Computed values

crystal  space group  system  functional  remark  result
amorphous Al2O3 on amorphous In3GaZn2O8  -  O vacancy with added H and F (charge +2; 1.5 Å into the amorphous Al2O3 from the interface; nearest its centre are F at 1.2 Å, Al at 1.4 Å and O at 1.7 Å) in a stack  PBEsol on HSE06 geometries  atoms' shifts narrowly missed their lab check; one small model of the interface; includes a wider rearrangement of the stack  initial-state Al 2p binding energy shift due to the defect, for a single atom 3.8 Å from the defect centre 0.68 eV; initial-state Al 2p binding energy shift due to the defect, for a single atom 4.0 Å from the defect centre 0.93 eV; initial-state O 1s binding energy shift due to the defect, for a single atom 4.0 Å from the defect centre 0.53 eV; initial-state O 1s binding energy shift due to the defect, for a single atom 4.3 Å from the defect centre 0.14 eV; initial-state O 1s binding energy shift due to the defect, for a single atom 4.4 Å from the defect centre 0.77 eV; initial-state Al 2p binding energy shift due to the defect, for a single atom 4.6 Å from the defect centre 0.88 eV
Mn diffusion within the Σ5 symmetric tilt grain boundary with (210) boundary plane and [001] tilt axis in fcc Ir  -  -  DFT (PBEsol)  the same calculation in r2SCAN missed its lab check  relative stability of substitutional Mn (energy above the lowest-energy Mn state there) 0.00 eV; relative stability of the Mn_Ir–V_Ir pair (energy above the most stable Mn state there) 1.58 eV; E(Mn interstitial or interstitialcy) − E(most stable Mn state there) 0.97 eV
low-cristobalite SiO2(101) (single-silanol coverage: 4.9 nm⁻²)  -  band of the torsion of OH bonded to B (one mode per cell) at the reacting site before the step B-O-H* + HfCl4 → B-O-HfCl3* + HCl (earlier: BCl3 binds at O-H and loses Cl as HCl, then H2O replaces the grafted group's Cl with OH, releasing HCl (twice)), 1.6 nm² surface cell  rev-vdW-DF2  not checked against measurements  integrated IR absorption intensity per cell, polarised along the surface normal 71 km/mol
short-circuited CoSi2(001)/Hf0.5Zr0.5O2(001)/CoSi2(001) capacitor with a ferroelectric Pca2_1 film and Si-terminated electrodes  -  8 cation planes thick, ordered alloy, fluorite-type CoSi2 strained to fit the film, abrupt single-domain model, polarization counted from cubic fluorite, with 1/2 O removed for each outermost cation at its top interface  PBEsol on r2SCAN+rVV10 geometries  not checked against measurements; the electrode is strained by up to 5.1%  shift in the average of the top and bottom electron barriers on switching the polarization from down to up -0.25 eV; [E(P↑) − E(P↓)]/A 0.17 J m⁻²
RuAl (ruthenium monoaluminide)  Pm-3m  stretched along [210], otherwise unconstrained  r2SCAN meta-GGA  -  σ_true at 15% tensile strain 28.5 GPa
Lu-doped antipolar orthorhombic Pbca ZrO2 with 6.25% Lu on the cation sites and 1.56% charge-compensating O vacancies on the O sites  -  +2% biaxial strain relative to the polar phase's (111) plane, lowest-energy orientation for this phase, one Zr30Lu2O63 SQS cell  r2SCAN+rVV10  not checked against measurements  short lattice constant of the pseudocubic cell 5.093 Å; second-longest pseudocubic lattice parameter 5.149 Å; longest pseudocubic lattice parameter 5.303 Å
gaseous SiCl3N(C(CH3)(NCH(CH3)2))(CH(CH3)2)  -  10 Pa in 100 Pa of N2  unimolecular rate theory on r2SCAN-D4//PBE0-D3(BJ)  the same calculation in ωB97M-V missed its lab check on main-group rates; faster routes may be missing  log10 k_uni (k_uni in s⁻¹, summed over all one-step decomposition channels) at 400 °C -1.5
initially bare Mo(110), then modified (added H: 14.3 per nm²)  -  recoil ejection of Mo from the surface, kick along the outward normal to the Mo atom, which has 10 Mo-Mo and 3 Mo-H bonds to the surface and lies 1.08 Å below the highest atom, 0.84 nm² cell at 0 K  r2SCAN molecular dynamics  this method missed its lab check on differences between elements' cohesive energies; it probably has to squeeze past another atom; from the kinematics of one elastic head-on hit from behind, so not a sputtering threshold  minimum He projectile energy E_min for the threshold recoil 54.4 eV; minimum Ne projectile energy E_min for the threshold recoil 14.6 eV; minimum Ar projectile energy E_min for the threshold recoil 10.1 eV; minimum Kr projectile energy E_min for the threshold recoil 8.40 eV; minimum Xe projectile energy E_min for the threshold recoil 8.57 eV; minimum electron kinetic energy needed to reach the recoil threshold 286 keV
HfZrO4  Pc  Ga on Hf's site next to Y on Zr's site, polar orthorhombic phase, Hf and Zr in alternate (001) planes, charge -1, spin 1/2, about C1 symmetry, nucleus: O with 1 Ga at 2.00 Å, 1 Hf at 2.29 Å and 1 Y at 2.42 Å, with the most spin  HSE06 hybrid DFT  this charge is never the stable one  smallest-magnitude principal value of the ¹⁷O hyperfine tensor 70.5 MHz; ¹⁷O HFC principal value Aii (second largest in magnitude) 72.1 MHz; principal component of A(¹⁷O) with the largest absolute value -295 MHz; core contribution to the ¹⁷O Fermi contact term 105 MHz
Ni (nickel)  Fm-3m  stretched along [211], otherwise unconstrained  DFT (PBEsol)  -  transverse strain along [01-1] at 1% tensile strain -0.4 %; transverse strain along [01-1] at 2.5% tensile strain -0.8 %; transverse strain along [01-1] at 5% tensile strain -1.5 %; transverse strain along [01-1] at 7.5% tensile strain -1.9 %
reaction RhCl3* + H* → RhCl2* + HCl* on Si-terminated MnP-type RhSi(011) (axes b < a < c) precovered with 15.2 H per nm²  -  supercell area of 1.58 nm²  harmonic transition-state theory on RPBE//rev-vdW-DF2  an adsorbed state may be short-lived; the barrier may be too low, as DFT didn't follow the whole path; a lower path may have been missed; may be too fast, as any rise to the separated fragments isn't counted  log10 of the site-normalized forward rate constant in s⁻¹ at unit coverages, 200 °C 2.9; log10 of the site-normalized forward rate constant in s⁻¹ at unit coverages, 300 °C 4.9; log10 of the site-normalized forward rate constant in s⁻¹ at unit coverages, 400 °C 6.3
CaF2 (calcium difluoride)  Fm-3m  complex formed by substitutional O on the F site and a F self-interstitial (O(F)–F(i)), charge -1, C3v symmetry, atom: the defect's O, with 1 F and 4 Ca as neighbours  r2SCAN meta-GGA  -  highest single-atom vibrational wavenumber with all other atoms frozen 420 cm-1; Einstein wavenumber along the intermediate principal axis (all other atoms fixed) 301 cm-1; single-atom vibrational frequency in the softest direction with all other atoms frozen 300 cm-1
rutile GeO2 (P42/mnm) doped with Ti on 2.08% of the Ge sites (7.5×10²⁰ cm⁻³)  -  regularly spaced neutral dopants, constrained to the pristine r2SCAN cell, no SO coupling  r2SCAN meta-GGA  not checked against measurements  electron–dopant scattering potential (rms matrix element × cell volume) for states 0.62 Å⁻¹ apart and 1.07 eV from the band edge 55 eV Å³
Si (elemental silicon)  -  complex formed by a substitutional Pt dopant and a substitutional Te dopant (Pt(Si)–Te(Si)), charge +1, spin 1/2, about Cs symmetry, nucleus: Pt with 3 Si at 2.32 to 2.33 Å and 1 Te at 2.59 Å, part of the defect and with the most spin  DD-PBE0 on HSE06 geometries  transition-metal guests' couplings missed their lab check; the orbital term is left out, and may be large  ¹⁹⁵Pt dipolar hyperfine constant A_dip (A∥ = A_iso + 2A_dip) 263 MHz
Si0.5Ge0.5(100)-(2×1), with one Cl on each dimer atom  -  Si atom (in SiH3; bonded to 3 H, and to Ge of the surface) of reacted Si2H6 (split into ClH3Si (with Cl from the slab, with no bond to the surface) and SiH3 (on Ge)), coverage 0.82 per nm²  PBEsol ΔSCF on r2SCAN+rVV10 geometries  not checked against measurements; one random arrangement of the alloy; other products may be lower  Si 2p3/2 binding energy shift relative to Si bonded to 3 H and Si in gas-phase Si2H6 -1.15 eV
bond-breaking step that turns adsorbed CH3CCH into adsorbed CH3CC plus hydrogen adatom on Co/Si-terminated CoSi2(110)  -  -  rev-vdW-DF2  not checked against measurements  energy of reaction with all species adsorbed separately 0.93 eV
HfC (hafnium(IV) carbide)  Fm-3m  substitutional Ni on the C site (Ni(C)), rich limits from the elemental reference phases or the onset of spontaneous vacancy formation, neglecting secondary compound phases  optB86b-vdW on r2SCAN geometries  not checked against measurements  solution energy of Ni under Hf-rich conditions, relative to bulk Ni 1.90 eV; solution energy of Ni under C-rich conditions, relative to bulk Ni 3.31 eV
Al diffusion along the Σ5 (210)[001] symmetric tilt grain boundary in fcc Rh  -  -  DFT (PBEsol)  the same calculation in r2SCAN missed its lab check  energy change on segregation from the lowest-energy site in bulk Rh (negative if energetically favourable) -0.35 eV
gas-phase dissociation Co(CO)2(NO)(PMe3)⁺ → Co(CO)(NO)(PMe3)⁺ + CO  -  -  ωB97M-V//ωB97X-D3(BJ)  not checked against measurements; far from the other functionals; spin-contaminated  ΔE_diss(0 K) 0.85 eV
amorphous 1:3:2 indium-gallium-zinc oxide  -  O atom (bonded to 2 Ga and 1 Zn; 4.00 Å from the defect) at an O vacancy with one H 2.6 Å away (charge -1; as H on metal; the missing O was bonded to 1 Ga and 3 Zn; the metals nearest to the vacant site are Ga at 1.5 Å, Zn at 1.7 Å, Zn at 1.8 Å, Zn at 3.0 Å and Ga at 3.3 Å)  r2SCAN meta-GGA  not checked against measurements; a learned potential made the glass; metals trap two of the electrons, and in HSE06 such forms are almost never as stable as charge +1; without the cell's charged background, about 0.2 eV higher per unit of positive charge; with the core hole its sign may differ  initial-state ΔBE(O 1s) vs. the O mean in the defect-free film -0.01 eV; ΔEB(O 1s, initial state) with respect to the same site in the defect-free cell -0.05 eV
AlN(0001) with 3/4 ML of F (1 ML = one per top-layer Al atom)  -  surface Al atom (bonded to 3 N, and to Cl of the adsorbate; 1.7 Å below the adsorbate-free surface's top heavy atom) beside reacted SiH2Cl2 (split into ClH2Si (on Al and F) and Cl (on Al)), surface coverage 1.00 nm⁻²  r2SCAN ΔSCF on r2SCAN+rVV10 geometries  its lab check passed, but had no case like this; the slab has an unscreened polarization field; the slab's own field lowers the top's lines by roughly 0.55 eV against the substrate's; other products may be lower  Al 2p3/2 CLS relative to the substrate component -0.19 eV; Al 2p3/2 CLS in the initial-state approximation, relative to the substrate peak -0.33 eV
4H-carborundum  -  substitutional Ca on the C site (Ca(C)), 4H polytype, C site of h type, +3 charge state, 1 unpaired electron, Ca moved off the substitutional position  r2SCAN meta-GGA  rough, as its electronic state depends on the k-points  off-center displacement of Ca 0.96 Å
reaction Si2H6* → SiH3SiH2* + H* on Si-terminated IrSi(011) (axes b < a < c) precovered with 2.5 CH2CHCH2 per nm²  -  supercell area of 1.57 nm²  RPBE//rev-vdW-DF2  the saddle has no imaginary mode on a rigid slab; the saddle is mainly another motion than the bond's breaking  reverse activation energy relative to the separately adsorbed products 1.70 eV; Ea,app (from the gas-phase reactant) 0.73 eV
Ge_Ga substituent at a Ga dangling-bond site with three N back-bonds near the SiO2/polar-GaN interfaces  -  at a depth of 0.6 Å in GaN, measured from interface 1 between its Ga face (0001) and SiO2  TASK  one site in one model; the defect moves or rebonds away from this site; the same calculation in HSE06 missed its lab check  defect transition level (+2/+1) above EV of GaN 0.69 eV